Relaxed structures from a DFT study of SiMe3(NMe2) adsorbed on bare Re(0001)

They can include metastable forms and reference structures, such as a clean host or a free molecule. Learned potentials proposed many of the starting structures, and made any amorphous part.

A slab (C5H15NRe64Si), relaxed in r2SCAN+rVV10 with the first 32 atoms held:
86
Lattice="11.0061 0 0 -5.503 9.5315 0 0 0 28" pbc="T T F"
Re 0 1.589 5
Re 2.752 1.589 5
Re 5.503 1.589 5
Re 8.255 1.589 5
Re -1.376 3.971 5
Re 1.376 3.971 5
Re 4.127 3.971 5
Re 6.879 3.971 5
Re -2.752 6.354 5
Re 0 6.354 5
Re 2.752 6.354 5
Re 5.503 6.354 5
Re -4.127 8.737 5
Re -1.376 8.737 5
Re 1.376 8.737 5
Re 4.127 8.737 5
Re 1.376 0.794 7.226
Re 4.127 0.794 7.226
Re 6.879 0.794 7.226
Re 9.63 0.794 7.226
Re 0 3.177 7.226
Re 2.752 3.177 7.226
Re 5.503 3.177 7.226
Re 8.255 3.177 7.226
Re -1.376 5.56 7.226
Re 1.376 5.56 7.226
Re 4.127 5.56 7.226
Re 6.879 5.56 7.226
Re -2.752 7.943 7.226
Re 0 7.943 7.226
Re 2.752 7.943 7.226
Re 5.503 7.943 7.226
Re 0.011 1.582 9.535
Re 2.739 1.58 9.54
Re 5.499 1.589 9.51
Re 8.25 1.589 9.509
Re -1.379 3.974 9.509
Re 1.374 3.977 9.508
Re 4.126 3.976 9.511
Re 6.874 3.974 9.519
Re -2.754 6.357 9.51
Re -0.003 6.357 9.516
Re 2.749 6.356 9.521
Re 5.498 6.353 9.511
Re -1.383 8.741 9.528
Re 1.372 8.738 9.516
Re 4.122 8.736 9.508
Re -4.126 8.752 9.54
Re 4.141 0.802 11.61
Re 6.882 0.795 11.599
Re 9.61 0.791 11.588
Re -0.007 3.196 11.588
Re 2.763 3.197 11.58
Re 5.509 3.18 11.603
Re 8.25 3.18 11.606
Re -1.375 5.556 11.598
Re 1.379 5.564 11.604
Re 4.128 5.56 11.618
Re 6.879 5.553 11.602
Re -2.751 7.927 11.61
Re 0.013 7.936 11.596
Re 2.75 7.938 11.604
Re 5.491 7.923 11.58
Re 1.36 0.803 11.725
H 4.606 0.649 13.873
H -2.373 7.604 13.865
H 10.009 0.822 13.985
H 0.173 2.839 13.989
N 1.116 0.944 14.13
H 1.93 2.911 14.256
H 5.312 8.794 14.263
C -0.171 0.323 14.518
C 1.02 2.369 14.517
H -3.914 7.359 14.716
C 4.088 0.998 14.785
H 4.044 2.088 14.75
C -2.951 7.867 14.77
Si 2.454 0.165 15.086
H 10.637 0.447 15.591
H 4.767 0.72 15.6
H 0.82 2.481 15.591
H -2.381 7.412 15.589
C 2.058 0.381 16.91
H 1.998 1.424 17.223
H -4.366 9.411 17.214
H -2.63 9.455 17.479

A slab (C5H15NRe64Si), relaxed in r2SCAN+rVV10 with the first 32 atoms held:
86
Lattice="11.0061 0 0 -5.503 9.5315 0 0 0 28" pbc="T T F"
Re 0 1.589 5
Re 2.752 1.589 5
Re 5.503 1.589 5
Re 8.255 1.589 5
Re -1.376 3.971 5
Re 1.376 3.971 5
Re 4.127 3.971 5
Re 6.879 3.971 5
Re -2.752 6.354 5
Re 0 6.354 5
Re 2.752 6.354 5
Re 5.503 6.354 5
Re -4.127 8.737 5
Re -1.376 8.737 5
Re 1.376 8.737 5
Re 4.127 8.737 5
Re 1.376 0.794 7.226
Re 4.127 0.794 7.226
Re 6.879 0.794 7.226
Re 9.63 0.794 7.226
Re 0 3.177 7.226
Re 2.752 3.177 7.226
Re 5.503 3.177 7.226
Re 8.255 3.177 7.226
Re -1.376 5.56 7.226
Re 1.376 5.56 7.226
Re 4.127 5.56 7.226
Re 6.879 5.56 7.226
Re -2.752 7.943 7.226
Re 0 7.943 7.226
Re 2.752 7.943 7.226
Re 5.503 7.943 7.226
Re -0.003 1.608 9.534
Re 2.751 1.59 9.52
Re 5.5 1.589 9.519
Re 8.248 1.59 9.514
Re -1.37 3.97 9.549
Re 1.358 3.964 9.537
Re 4.125 3.971 9.511
Re 6.876 3.97 9.51
Re -2.752 6.355 9.511
Re -0.005 6.357 9.513
Re 2.75 6.359 9.508
Re 5.499 6.355 9.518
Re -4.128 8.739 9.506
Re -1.379 8.741 9.516
Re 1.371 8.739 9.519
Re 4.122 8.736 9.509
Re 1.38 0.779 11.589
Re 4.136 0.788 11.606
Re 6.875 0.789 11.605
Re 9.624 0.777 11.579
Re 2.765 3.179 11.596
Re 5.5 3.181 11.602
Re 8.239 3.17 11.604
Re -1.377 5.576 11.61
Re 1.388 5.576 11.578
Re 4.128 5.563 11.607
Re 6.868 5.563 11.595
Re -2.759 7.948 11.595
Re 2.752 7.942 11.616
Re 5.501 7.938 11.605
Re 0.007 7.951 11.598
Re 0.01 3.17 11.734
H -1.806 5.902 13.8
H 8.137 2.582 13.935
H 1.022 1.045 14.047
H 2.349 3.005 13.988
N 0.231 3.014 14.15
H 10.264 1.12 14.251
H 1.642 4.6 14.348
C 0.202 1.585 14.543
H -0.184 6.17 14.504
C 1.56 3.532 14.552
C -1.149 5.688 14.667
C 8.331 3.003 14.936
Si -1.048 3.886 15.107
H 7.509 3.69 15.154
H -1.643 6.212 15.494
H 0.346 1.463 15.626
H 8.259 2.158 15.627
H 1.755 3.344 15.616
C -0.559 3.835 16.919
H 0.292 4.481 17.142
H -0.336 2.835 17.294
H -1.408 4.211 17.498

A slab (C5H15NRe64Si), relaxed in r2SCAN+rVV10 with the first 32 atoms held:
86
Lattice="11.0061 0 0 -5.503 9.5315 0 0 0 28" pbc="T T F"
Re 0 1.589 5
Re 2.752 1.589 5
Re 5.503 1.589 5
Re 8.255 1.589 5
Re -1.376 3.971 5
Re 1.376 3.971 5
Re 4.127 3.971 5
Re 6.879 3.971 5
Re -2.752 6.354 5
Re 0 6.354 5
Re 2.752 6.354 5
Re 5.503 6.354 5
Re -4.127 8.737 5
Re -1.376 8.737 5
Re 1.376 8.737 5
Re 4.127 8.737 5
Re 1.376 0.794 7.226
Re 4.127 0.794 7.226
Re 6.879 0.794 7.226
Re 9.63 0.794 7.226
Re 0 3.177 7.226
Re 2.752 3.177 7.226
Re 5.503 3.177 7.226
Re 8.255 3.177 7.226
Re -1.376 5.56 7.226
Re 1.376 5.56 7.226
Re 4.127 5.56 7.226
Re 6.879 5.56 7.226
Re -2.752 7.943 7.226
Re 0 7.943 7.226
Re 2.752 7.943 7.226
Re 5.503 7.943 7.226
Re -0.003 1.589 9.515
Re 2.751 1.588 9.517
Re 5.501 1.587 9.527
Re 8.25 1.588 9.52
Re -1.38 3.975 9.519
Re 1.373 3.974 9.518
Re 4.126 3.976 9.512
Re 6.876 3.976 9.513
Re -2.755 6.355 9.516
Re -0.003 6.354 9.512
Re 2.75 6.356 9.517
Re 5.501 6.355 9.52
Re -4.131 8.738 9.518
Re -1.38 8.742 9.521
Re 1.375 8.743 9.523
Re 4.127 8.738 9.52
Re 1.367 0.796 11.603
Re 4.12 0.797 11.626
Re 6.884 0.795 11.629
Re 9.639 0.795 11.606
Re -0.001 3.175 11.611
Re 2.745 3.184 11.599
Re 5.505 3.191 11.592
Re 8.262 3.182 11.602
Re -1.376 5.557 11.61
Re 1.376 5.556 11.608
Re 4.129 5.558 11.608
Re 6.88 5.559 11.611
Re -2.755 7.934 11.601
Re 0.001 7.927 11.589
Re 2.759 7.936 11.6
Re 5.505 7.941 11.608
H 6.869 0.612 13.745
H 4.115 0.664 13.741
H 1.526 7.322 14.377
H -1.683 7.4 14.372
C 6.691 0.907 14.835
C 4.308 0.961 14.829
H 4.375 2.052 14.833
H 6.679 2 14.852
N 5.485 0.344 15.337
H 7.575 0.539 15.357
H 3.407 0.642 15.353
C 1.451 7.324 15.472
C -1.616 7.404 15.467
H 1.385 6.279 15.788
H -1.609 6.359 15.789
H 2.384 7.729 15.869
H -2.529 7.861 15.855
Si -0.06 8.257 16.041
C -0.061 8.409 17.901
H 0.835 8.926 18.255
H -0.929 8.973 18.25
H -0.088 7.425 18.376

A slab (C5H15NRe64Si), relaxed in rev-vdW-DF2 with the first 32 atoms held:
86
Lattice="11.06 0 0 -5.53 9.5782 0 0 0 28.1372" pbc="T T F"
Re 0 1.597 5.024
Re 2.765 1.597 5.024
Re 5.53 1.597 5.024
Re 8.295 1.597 5.024
Re -1.383 3.99 5.024
Re 1.383 3.99 5.024
Re 4.147 3.99 5.024
Re 6.913 3.99 5.024
Re -2.766 6.385 5.024
Re 0 6.385 5.024
Re 2.766 6.385 5.024
Re 5.53 6.385 5.024
Re -4.147 8.78 5.024
Re -1.383 8.78 5.024
Re 1.383 8.78 5.024
Re 4.147 8.78 5.024
Re 1.383 0.798 7.261
Re 4.147 0.798 7.261
Re 6.913 0.798 7.261
Re 9.677 0.798 7.261
Re 0 3.193 7.261
Re 2.765 3.193 7.261
Re 5.53 3.193 7.261
Re 8.295 3.193 7.261
Re -1.383 5.587 7.261
Re 1.383 5.587 7.261
Re 4.147 5.587 7.261
Re 6.913 5.587 7.261
Re -2.766 7.982 7.261
Re 0 7.982 7.261
Re 2.765 7.982 7.261
Re 5.53 7.982 7.261
Re 0.014 1.588 9.578
Re 2.752 1.587 9.583
Re 5.528 1.596 9.554
Re 8.292 1.596 9.552
Re -1.384 3.994 9.554
Re 1.383 3.994 9.553
Re 4.147 3.995 9.554
Re 6.909 3.993 9.561
Re -2.766 6.387 9.554
Re -0.002 6.387 9.559
Re 2.763 6.386 9.563
Re 5.527 6.384 9.555
Re -4.146 8.796 9.582
Re -1.387 8.783 9.568
Re 1.38 8.78 9.559
Re 4.144 8.778 9.552
Re 9.658 0.794 11.642
Re -0.008 3.208 11.645
Re 2.778 3.212 11.638
Re 5.521 7.96 11.638
Re 4.164 0.803 11.663
Re 6.918 0.797 11.655
Re 5.538 3.195 11.657
Re 8.292 3.194 11.66
Re -1.38 5.585 11.657
Re 1.387 5.589 11.66
Re 4.149 5.585 11.673
Re 6.916 5.582 11.66
Re -2.762 7.966 11.66
Re 0.012 7.973 11.653
Re 2.765 7.976 11.659
Re 1.373 0.803 11.783
H 4.632 0.644 13.93
H 0.118 2.796 14.043
H -2.544 7.602 14.008
H 10.071 0.723 14.07
N 1.128 0.927 14.222
H 5.418 8.761 14.309
H 1.874 2.93 14.371
C -0.137 0.244 14.596
C 0.969 2.353 14.606
C 4.127 1.037 14.841
H 4.066 2.131 14.752
C -2.938 7.93 14.993
Si 2.497 0.204 15.208
H -3.896 7.414 15.152
H 10.718 0.329 15.681
H 4.827 0.805 15.663
H 0.728 2.46 15.68
H -2.217 7.543 15.734
C 2.131 0.531 17.031
H 2.166 1.599 17.289
H 1.166 0.127 17.37
H 2.915 0.03 17.621

A slab (C5H15NRe64Si), relaxed in vdW-DF2 with the first 32 atoms held:
86
Lattice="11.3362 0 0 -5.6681 9.8175 0 0 0 28.84" pbc="T T F"
Re 0 1.637 5.15
Re 2.835 1.637 5.15
Re 5.668 1.637 5.15
Re 8.503 1.637 5.15
Re -1.417 4.09 5.15
Re 1.417 4.09 5.15
Re 4.251 4.09 5.15
Re 7.085 4.09 5.15
Re -2.835 6.545 5.15
Re 0 6.545 5.15
Re 2.835 6.545 5.15
Re 5.668 6.545 5.15
Re -4.251 8.999 5.15
Re -1.417 8.999 5.15
Re 1.417 8.999 5.15
Re 4.251 8.999 5.15
Re 1.417 0.818 7.443
Re 4.251 0.818 7.443
Re 7.085 0.818 7.443
Re 9.919 0.818 7.443
Re 0 3.272 7.443
Re 2.835 3.272 7.443
Re 5.668 3.272 7.443
Re 8.503 3.272 7.443
Re -1.417 5.727 7.443
Re 1.417 5.727 7.443
Re 4.251 5.727 7.443
Re 7.085 5.727 7.443
Re -2.835 8.181 7.443
Re 0 8.181 7.443
Re 2.835 8.181 7.443
Re 5.668 8.181 7.443
Re 0.006 1.633 9.815
Re 2.826 1.633 9.816
Re 5.666 1.637 9.802
Re 8.501 1.637 9.802
Re -1.418 4.092 9.802
Re 1.417 4.093 9.8
Re 4.25 4.093 9.802
Re 7.083 4.092 9.806
Re -2.835 6.546 9.802
Re -0.001 6.546 9.805
Re 2.832 6.546 9.806
Re 5.666 6.545 9.802
Re -4.252 9.009 9.817
Re -1.419 9.001 9.807
Re 1.415 9 9.805
Re 4.249 8.999 9.801
Re 9.91 0.817 11.945
Re -0.003 3.282 11.945
Re 2.843 3.283 11.941
Re 5.664 8.169 11.942
Re 1.418 0.818 12.006
Re 4.263 0.82 11.95
Re 7.089 0.817 11.952
Re 5.673 3.273 11.953
Re 8.502 3.273 11.954
Re -1.414 5.725 11.953
Re 1.421 5.727 11.954
Re 4.253 5.726 11.959
Re 7.087 5.723 11.954
Re -2.829 8.17 11.95
Re 0.007 8.177 11.952
Re 2.836 8.178 11.954
H 4.357 0.965 14.678
H -2.963 7.996 14.69
H 10.413 0.81 14.775
H 0.287 2.873 14.772
N 1.147 0.983 15.228
H 1.994 2.939 15.223
H 5.517 9.108 15.239
C 1.044 2.451 15.443
C -0.187 0.36 15.45
C 4.118 1.036 15.745
C -3.128 8.179 15.757
H 4.139 2.095 16.016
H -4.041 7.65 16.043
Si 2.478 0.203 16.159
H 4.928 0.539 16.288
H -2.295 7.715 16.294
H 10.786 0.509 16.479
H 0.744 2.702 16.474
C 2.156 0.404 18.021
H 2.122 1.455 18.32
H -4.453 9.755 18.328
H -2.71 9.745 18.594
